Calculated properties

Calculations on the Re_{Hf} defect in monoclinic hafnia (P2₁/c, no. 14) (net spin 1 μB at charge -4 and 0 μB at charge -5) with HSE06 (remark: an unsure charge correction; such values missed their lab check) yield a structural relaxation energy of the q = -4 state from the atomic positions of the q = -5 state of 0.82 eV, a Huang–Rhys factor in charge state -4, starting from the geometry of charge state -5 of 22, a 1D effective phonon energy ħΩ, charge -4, -4/-5 CCD of 28 meV, a structural relaxation energy of the q = -5 state from the atomic positions of the q = -4 state of 0.77 eV, a Huang–Rhys factor in charge state -5, starting from the geometry of charge state -4 of 21 and a 1D effective phonon energy ħΩ, charge -5, -4/-5 CCD of 28 meV.